GFN1-xTB (tight binding) predicts that GaAl$_{2}$BAs$_{4}$ (Cm, monoclinic) (+0.8% uniaxial strain along [100]) has a cell volume per atom of 20.0 Å³ per atom.

r2SCAN+D3(BJ) gives YScInN$_{3}$ (P3m1, trigonal) a cell volume per atom of 12.7 Å³ per atom.